Q: What does PBEsol at r2SCAN's lattice give for Sn on Si's site next to interstitial N in diamond cubic Si (Fd-3m) (charge +1, Cs symmetry) (remark: the structure may be metastable in r2SCAN)?
A: The mean distance from N to 3 Si neighbours (for the defect's N, 64-site cell, one k-point) is 1.745 Å.